Simulation summary

compound, space group, method, remark, hole mass (harmonic mean over directions) [m_e]
Tl4C2SeS5, C2, DFT (r2SCAN), doubtful, 1.338
trigonal LaPbSbO₆, P312, DFT-PBEsol, doubtful, 2.193